DFT results

Task: estimate the DD-PBE0 on HSE06 geometries result for lanthanum replacing hafnium neighboring a copper interstitial in baddeleyite-type hafnium(IV) oxide (charge +1, spin 1/2, about C1 symmetry, nucleus: Cu with 4 O at 1.91 to 1.92 Å and 2 Hf at 2.56 Å, part of the defect and with the most spin) (remark: not checked against measurements).
Answer: copper-63 quadrupolar coupling constant 14.4 MHz

Q: What does DD-PBE0 on HSE06 geometries give for copper replacing silicon in 3C-carborundum (F-43m) (3C polytype, charge -2, spin 1/2, about C1 symmetry, nucleus: Cu with 4 C at 2.01 to 2.04 Å, part of the defect and with the most spin) (remark: not checked against measurements)?
A: The copper-63 quadrupolar coupling constant is 40.8 MHz.

Q: What does PBEsol on HSE06 geometries give for Sn on Si's site next to interstitial Cu in diamond cubic Si (Fd-3m) (charge 0, spin 1/2, about C2v symmetry, nucleus: Cu with 9 Si at 2.44 to 2.79 Å and 1 Sn at 2.77 Å, part of the defect and with the most spin) (remark: not checked against measurements; probably depends on the cell's size)?
A: The copper-63 quadrupolar coupling constant is 3.62 MHz.

Task: estimate the r2SCAN on HSE06 geometries result for copper replacing lanthanum in A-lanthanum sesquioxide (charge +2, spin 1, about C1 symmetry, nucleus: Cu with 4 O at 1.84 to 1.88 Å and 2 La at 3.21 to 3.22 Å, part of the defect, 3.66 Å from the atom with the most spin) (remark: not checked against measurements; a lower, rearranged state exists).
Answer: copper-63 quadrupolar coupling constant 58.3 MHz